{"formula": "bare Si(100), with buckled dimers (p(2×2))", "case": "etch step CCl4(g) → CCl (on 3 Si) + 3 Cl (each on 1 Si), with the surface's Si-Si parted (CCl4 breaking its C-Cl bond), 1.18 nm² cell", "xc": "rev-vdW-DF2//r2SCAN+rVV10", "remark": "not checked against measurements", "product energy with respect to the separated reactants [eV]": -5.68}
{"formula": "TiO2 (rutile)", "case": "(111) film strained 25% of the way to the lattice of RhO2, space group Cmmm", "xc": "DFT (LDA)", "remark": "not checked against measurements", "ΔE_strain relative to the unstrained structure [meV per formula unit]": 1.9, "mean in-plane stress (positive for tension) [GPa]": -1.3, "strain applied to the film plane via the basal-plane lattice parameter (tension positive) [%]": -0.68, "in-plane strain imposed via lattice parameter c (positive = tensile) [%]": 1.21}
{"formula": "[NiCl3(H2O)3] in water", "case": "octahedral coordination, spin doublet", "xc": "ωB97M-V/SMD//B3LYP-D4 with no outer waters", "remark": "spin-contaminated", "Ni charge in Knizia's intrinsic atomic orbital scheme [e]": 1.33, "mean IAO ligand charge ⟨q(Cl)⟩ [e]": -0.55, "mean IAO fragment charge per aquo ligand [e]": 0.10, "most positive H atomic charge (IAO) [e]": 0.439, "net spin population (α − β) on Ni": 1.21}
{"formula": "a-In–Ga–Zn–O with cation ratio In:Ga:Zn = 1:3:6", "case": "Zn atom (bonded to 4 O; 3.84 Å from the defect) at interstitial H (charge -1; as a hydroxyl; nearest metals Zn at 2.3 Å, Zn at 2.4 Å, Ga at 2.4 Å, Zn at 2.7 Å and Zn at 2.9 Å)", "xc": "LAK on r2SCAN geometries", "remark": "such values missed their lab check; a learned potential made the glass; metals trap two of the electrons, and in HSE06 such forms are almost never as stable as charge +1; the sign means little, as η is near 1", "nuclear quadrupole coupling constant C_Q of ⁶⁷Zn [MHz]": -28.6}
{"formula": "bare Mo(110)", "case": "MoO2Cl2 adsorbed on a full inhibitor layer of (dimethylamino)trimethylsilane (bound by SiMe3(NMe2) → SiC5H14N* + ½ H2; 2.0 per nm²), 1.54 nm² cell", "xc": "transition-state theory on optB88-vdW//r2SCAN+rVV10", "remark": "not checked against measurements; with estimated vibrations", "Arrhenius activation energy of molecular desorption at 400 °C [eV]": 1.61, "base-10 logarithm of the rate constant for desorption of the intact molecule in s⁻¹ at 250 °C": 2.6, "base-10 logarithm of the rate constant for desorption of the intact molecule in s⁻¹ at 400 °C": 6.1, "base-10 logarithm of the rate constant for desorption of the intact molecule in s⁻¹ at 550 °C": 8.3}
{"formula": "Cu", "sg": "#225", "case": "Ti_Cu + N_i defect complex, 4.09 Å pair in a 108-site cell, 1 host atom common to both first shells, N–Cu coordination number 6", "xc": "DFT-r2SCAN", "change in relaxation volume upon pair formation [Å^3]": -0.1, "maximum displacement d_max of the host atoms [Å]": 0.17, "partial charge on titanium from Bader analysis [e]": 1.39, "shortest Ti-Cu interatomic distance [Å]": 2.53, "distance of the titanium atom from its nominal lattice position [Å]": 0.04, "partial charge on nitrogen from Bader analysis [e]": -1.21}
{"formula": "low-density amorphous InGaZnO4 (5.24 g/cm³)", "case": "O atom (bonded to 3 In and 1 Ga; 3.27 Å from the defect) at interstitial H (charge -1; as a hydroxyl; nearest metals Zn at 2.4 Å, In at 2.7 Å, Zn at 2.8 Å, In at 2.9 Å and In at 2.9 Å)", "xc": "DFT-r2SCAN", "remark": "not checked against measurements; a learned potential made the glass; it may ionize in a larger cell; metals trap two of the electrons, and in HSE06 such forms are almost never as stable as charge +1; without the cell's charged background, about 0.2 eV higher per unit of positive charge; with the core hole its sign may differ", "initial-state O 1s core-level binding energy shift relative to the O average in the defect-free film [eV]": 0.00, "initial-state O 1s core-level binding energy shift relative to the same atom in the defect-free structure [eV]": 0.03}
{"formula": "bare (110) face of RuAl", "case": "C atom (bonded to H and 2 C, and to Ru of the surface; one of 2 alike) of intact adsorbed (benzene)(1,3-cyclohexadiene)ruthenium, θ = 1.00 nm⁻²", "xc": "r2SCAN+rVV10", "remark": "partly dissociated, with a bond stretched by over 18%; at best metastable, as a reacted form is lower", "C–H bond length [Å]": 1.08, "d_min(C–C) [Å]": 1.43, "longest C–C bond [Å]": 1.44, "carbon–ruthenium bond distance to the surface [Å]": 2.22, "height h above the top non-H atom of the adsorbate-free slab [Å]": 2.4}
{"formula": "amorphous Ga-Zn oxide (Ga:Zn = 2:1)", "case": "Ga atom (bonded to 4 O; 3.57 Å from the defect) at an O vacancy (charge +2; the missing O was bonded to 3 Ga; nearest metals Ga at 2.0 Å, Ga at 2.2 Å, Ga at 2.4 Å, Zn at 3.1 Å and Ga at 3.1 Å)", "xc": "HSE06 on r2SCAN geometries", "remark": "such values missed their lab check; a learned potential made the glass", "⁷¹Ga QCC (C_Q) [MHz]": 23.7}
{"formula": "SiO2(0001) (α-quartz, 9.7 geminal silanols/nm²)", "case": "surface O atom (bonded to Si; accepting an H bond from N, accepting an H bond from O; level with the adsorbate-free surface's top heavy atom) beside reacted HNEtMe (turned into C3H10N (with H from the slab, with no bond to the surface)), θ = 0.70 nm⁻²", "xc": "PBEsol ΔSCF on r2SCAN+rVV10 geometries", "remark": "its lab check passed, but had no case like this; other products may be lower", "binding energy Eb of the oxygen 1s level with respect to the vacuum level of the surface without adsorbates (calibrated to one measured line) [eV]": 536.19, "O 1s relative binding energy (substrate line set to zero) [eV]": -1.79}
{"formula": "Sc-doped wurtzite AlN with Sc on 29.2% of cation sites", "case": "σ = 0, single SQS configuration, Al34Sc14N48", "xc": "DFT-HSE06", "remark": "the same calculation in r2SCAN+rVV10 missed its lab check", "kt^2 [%]": 17.9}
{"formula": "hydroxyl-terminated wurtzite ZnO(0001) with bridging OH at a surface density of 5.6 nm⁻²", "case": "surface Zn atom (bonded to 3 O, and to F of the adsorbate; 1.2 Å below the adsorbate-free surface's top heavy atom) beside reacted HF (split into F (on Zn) and H (on O)), θ = 0.92 nm⁻²", "xc": "r2SCAN on r2SCAN+rVV10 geometries", "remark": "the slab has an unscreened polarization field; other products may be lower", "net Bader charge of the zinc atom in the ground state [e]": 1.31, "Bader atomic charge q(Zn) in the core-hole final state, hole charge counted [e]": 1.90}
{"formula": "the gas-phase reaction TaCl2(NH2)3 → TaCl2(NH2)2 + NH2", "xc": "PBE0-D3(BJ)", "remark": "not checked against measurements", "bond-breaking enthalpy at 298 K [kJ/mol]": 343.3, "reaction entropy at a temperature of 298 K and a pressure of 1 bar [J/(mol K)]": 179}
{"formula": "gaseous SnF2", "case": "name: tin difluoride", "xc": "ωB97M-V//ωB97X-D3(BJ)", "ΔE for cation relaxation from the neutral equilibrium structure [eV]": -0.24, "ΔE for anion relaxation from the neutral equilibrium structure [eV]": -0.13}
{"formula": "NO adsorbed on Si-terminated TaSi2(10-12)", "xc": "rev-vdW-DF2", "remark": "this method missed its lab check on binding energies; the surface itself rearranges", "harmonic free energy of adsorption at 10 Pa and 200 °C [eV]": -1.68, "harmonic free energy of adsorption at 10 Pa and 300 °C [eV]": -1.42, "harmonic free energy of adsorption at 10 Pa and 400 °C [eV]": -1.16}
{"formula": "monoclinic HfO2", "sg": "P21/c", "case": "F on O's site next to interstitial H, charge -2, at a 4-fold site of O, C1 symmetry, atom: the defect's H, with 3 Hf, 4 O and 1 F as neighbours", "xc": "DFT-r2SCAN", "on-site force constant along the stiffest axis (all other atoms fixed) [eV/Å²]": 10.9, "second-largest eigenvalue of the single-atom Hessian (all other atoms frozen) [eV/Å²]": 7.21, "self-force constant along the softest principal axis with the rest of the lattice frozen [eV/Å²]": 3.41, "harmonic zero-point energy difference (H minus D) [meV]": 73}